First-principles data

According to HSE06, a zirconium vacancy in tetragonal ZrSiO4 (I41/amd) (-1 charge state, S = 1/2, symmetry close to C1) (remark: this charge is never the stable one; the state is in doubt) has a spin population summed over all O atoms of 1.01 electrons, a spin population summed over all Si atoms of -0.01 electrons and a spin population summed over all Zr atoms of -0.01 electrons.